tetragonal CaOSSr [I4_1md] by hybrid DFT (HSE06) -> formation energy per atom -2.44 eV/atom
rhombohedral CdS4Zn3 [R3m] by DFT (PBEsol) -> volume 20.5 Å^3/atom
cubic caesium hexachlororuthenate(IV) [Fm-3m], (110) face, 7.2 Å thick film by hybrid DFT (HSE06) -> E_vac − E_VBM 6.91 eV
orthorhombic Al2MnO8W [Cmmm] by HISS -> magnetic moment 0.25 Bohr magnetons per atom